Computed values

We ran optB88-vdW on the (110) surface of Sc4Ru3Si in P4/mmm (9.1 Å film) and found that its D(E) averaged from about 0.2 eV below to about 0.2 eV above E_F is 0.815 states/eV per atom.
We ran SevenNet-0 (machine-learned potential) on Sc8AsP3Se4 in R-3m and found that its elastic stiffness coefficient c44 is 40.92 GPa, its maximum zone-centre phonon frequency ω_max of the modelled cell is 300.8 1/cm, its excess enthalpy over a mechanical mixture of R-3m Sc2AsSe and R-3m Sc2PSe is -0.400 meV atom⁻¹, its Poisson's ratio (Voigt–Reuss–Hill average) is 0.306, its polycrystalline longitudinal sound velocity is 5.485 km/s and its polycrystalline shear wave velocity is 2.900 km/s.